orthorhombic Cu3Ag5 in No. 38, +0.8% [010] uniaxial strain; r²SCAN; longest distance from Ag to its first shell of neighbours 3.140 Å; mean transverse strain -0.298 %